DFT results

Calculations on the first intermediate in the aqueous cleavage of the B-O bond of BF2-OSi(OH)3 (a cluster model of borosilicate glass) by H3PO4 with H3O⁺ (3 further explicit waters, etchant at 1 mol/L, its parts already together, associative path; at this point: adduct) with ωB97M-V/SMD//B3LYP-D4 yield a Wiberg bond index of the B–O bond to the leaving group of 0.80, an IAO-derived charge of the boron center of 1.00 e and an IAO charge on the leaving O of -0.91 e.

Calculations on Pb(CH2N5)(H2O)4+ + CH2N5- = Pb(CH2N5)2(H2O)3 + H2O (aqueous) (ligand, in any protonation state: 5-aminotetrazolate) with LC-ωPBE-D3(BJ)/SMD//B3LYP-D4 with no outer waters (remark: the same calculation in ωB97M-V/SMD missed its lab check; the method's mean absolute error on like measurements is 10.4 log units) yield a log₁₀ K_bind (25 °C) of 1.6.